DFT results

Crystal, Space group, Case, measured, Theory, Remark, Result
trigonal Te, P3121, -, "a = 4.45, c = 5.93 Å (298 K), density = 6.24 g/cm³ (hexagonal-rhombohedral, metallic)", GGA-PBEsol, -, unit-cell edge length a 4.297 angstrom; cell parameter along the c axis 5.950 angstrom; volumetric mass density 6.682 g/cm3
WMoO₆, P4mm, "nitrogen-for-oxygen substitution (next to 1 W), 16.7% N doping", -, GGA-PBEsol, -, unit-cell edge length a 5.325 angstrom; change in cell volume per atom 1.370 %
YRu3AlSi, P-6m2, "Lu substituting for Y, 1 in 6", -, GGA-PBEsol, -, unit-cell edge length a 5.470 angstrom; cell parameter along the c axis 3.727 angstrom; average distance from the dopant site to its 20 nearest neighbors 3.291 angstrom; change in cell volume per atom -0.242 %
TiHfCN, R3m, "zirconium-for-hafnium substitution (next to 6 N), 12.5% Zr doping", -, GGA-PBEsol, -, unit-cell edge length a 3.132 angstrom; cell parameter along the c axis 30.38 angstrom; average distance from the dopant site to its 6 nearest neighbors 2.240 angstrom; change in cell volume per atom 0.222 %
ZrTiSe₄, -, "antimony-for-selenium substitution (next to 2 Ti and 1 Zr) in a sheet, 1/24 substitution", -, GGA-PBEsol, -, unit-cell edge length a 3.604 angstrom; b 6.230 angstrom; thickness excluding van der Waals radii 3.485 angstrom; average distance from the dopant site to its 3 nearest neighbors 2.902 angstrom; relative change in area per atom -0.444 %
HfZrO4, P21/c, -, -, GGA-PBE, -, unit-cell edge length a 5.871 angstrom; b 4.890 angstrom; cell parameter along the c axis 5.870 angstrom; volumetric mass density 7.130 g/cm3; ⟨d_NN⟩ 2.104 angstrom; interaxial angle β in the conventional cell 112.7 °
ScTaGe₂Te₂, P4mm, -, -, GGA-PBEsol, -, unit-cell edge length a 3.811 angstrom; cell parameter along the c axis 8.348 angstrom
BST50 (BaSrTi₂O₆), P4mm, "lead-for-strontium substitution, 1/4 substitution", -, GGA-PBE, -, unit-cell edge length a 3.954 angstrom; cell parameter along the c axis 8.269 angstrom; average distance from the dopant site to its 12 nearest neighbors 2.847 angstrom; change in cell volume per atom 0.978 %
aluminum (Al), I4/mmm, -, -, GGA-PBEsol, "doubtful: the k-mesh, or the interpolation on it, may be too coarse", unit-cell edge length a 2.827 angstrom; cell parameter along the c axis 4.057 angstrom; ⟨d_NN⟩ 2.827 angstrom
MgCd₂ZnSe₄, P1, -, -, GGA-PBEsol, -, unit-cell edge length a 4.190 angstrom; b 7.273 angstrom; cell parameter along the c axis 7.288 angstrom
InGa₂Sb₃, I-4m2, -, -, r²SCAN, -, unit-cell edge length a 4.443 angstrom; cell parameter along the c axis 18.80 angstrom; volumetric mass density 5.543 g/cm3; ⟨d_NN⟩ 2.697 angstrom; shortest interatomic distance d_min 2.675 angstrom
RbTlO, P4/nmm, -, -, GGA-PBEsol, -, unit-cell edge length a 5.077 angstrom; cell parameter along the c axis 7.175 angstrom; volumetric mass density 5.493 g/cm3; ⟨d_NN⟩ 2.310 angstrom; shortest interatomic distance d_min 2.067 angstrom
Bi2Sb2S3Se3, Pm, -, -, PBE+D3(BJ), -, unit-cell edge length a 11.20 angstrom; b 3.969 angstrom; cell parameter along the c axis 11.52 angstrom; interaxial angle β in the conventional cell 91.04 °
TiNbW2Al12, Fmmm, -, -, GGA-PBEsol, -, unit-cell edge length a 7.599 angstrom; b 7.610 angstrom; cell parameter along the c axis 16.78 angstrom
TiTaNbAl₉, Fmm2, "zinc-for-aluminum substitution (next to 8 Al, 1 Nb, 1 Ta and 2 Ti), 1/27 substitution", -, GGA-PBE, -, unit-cell edge length a 5.439 angstrom; b 8.622 angstrom; cell parameter along the c axis 16.33 angstrom; average distance from the dopant site to its 12 nearest neighbors 2.830 angstrom; change in cell volume per atom -0.017 %
PtAuSn₈, C222, -, -, GGA-PBEsol, -, unit-cell edge length a 6.491 angstrom; b 11.58 angstrom; cell parameter along the c axis 6.432 angstrom; volumetric mass density 9.216 g/cm3; ⟨d_NN⟩ 2.800 angstrom; average distance d_avg from Sn to the 4 nearest atoms 2.929 angstrom
Fe₄CoPtNi₂, P4/mmm, "gallium-for-nickel substitution (next to 8 Fe and 4 Pt), 1/8 substitution", -, GGA-PBEsol, -, unit-cell edge length a 3.587 angstrom; cell parameter along the c axis 7.177 angstrom; average distance from the dopant site to its 12 nearest neighbors 2.612 angstrom; change in cell volume per atom 0.850 %
MnCoSn₂, Fm-3m, "lead-for-tin substitution, 12.5% Pb doping", -, GGA-PBEsol, not the ground state, unit-cell edge length a 6.384 angstrom; average distance from the dopant site to its 8 nearest neighbors 2.882 angstrom; change in cell volume per atom 3.537 %
C40 vanadium disilicide, P6₄22, "titanium-for-vanadium substitution, 16.7% Ti doping", -, r²SCAN, -, unit-cell edge length a 4.567 angstrom; cell parameter along the c axis 6.353 angstrom; average distance from the dopant site to its 10 nearest neighbors 2.597 angstrom; change in cell volume per atom 1.895 %
GaAlBi₂, P-4m2, "tin-for-gallium substitution, 1/8 substitution", -, GGA-PBEsol, -, unit-cell edge length a 4.515 angstrom; cell parameter along the c axis 6.374 angstrom; average distance from the dopant site to its 4 nearest neighbors 2.923 angstrom; change in cell volume per atom 1.557 %
MgZn₃Te₄, P-43m, -, -, GGA-PBE, -, unit-cell edge length a 6.265 angstrom
HfZrSi₂, Pmc2₁, -, -, GGA-PBEsol, -, unit-cell edge length a 3.766 angstrom; b 5.240 angstrom; cell parameter along the c axis 6.888 angstrom; volumetric mass density 7.963 g/cm3; ⟨d_NN⟩ 2.578 angstrom; shortest interatomic distance d_min 2.454 angstrom
D023 ZrAl3, I4/mmm, -, "a = 3.999, c = 17.283 Å", GGA-PBEsol, -, unit-cell edge length a 3.986 angstrom; cell parameter along the c axis 17.16 angstrom
ilmenite-type zinc metastannate, -, "aluminum-for-tin substitution, 1/8 substitution", -, GGA-PBE, -, unit-cell edge length a 5.334 angstrom; cell parameter along the c axis 14.23 angstrom; average distance from the dopant site to its 6 nearest neighbors 1.958 angstrom; change in cell volume per atom -2.071 %